DFT results

crystal & space group & functional & result \\
\hline
sodium lanthanum oxide Na$_{3}$LaO$_{3}$ & Pm$\bar{3}$m & HSE06 hybrid DFT & calculated E$_{g}$ (direct) 2.33 eV; bandgap calculated with spin–orbit coupling (SOC) 2.19 eV \\
AgIn$_{3}$Sb$_{2}$Te$_{2}$ & C2 & HSE06 hybrid DFT & calculated E$_{g}$ (direct) 0.51 eV \\
Al$_{2}$Si$_{2}$O$_{7}$ & C2/c & HSE06 hybrid DFT & calculated E$_{g}$ (direct) 7.25 eV \\
Mg2GeSiN4 & Pc & HSE06 hybrid DFT & calculated E$_{g}$ (direct) 5.12 eV \\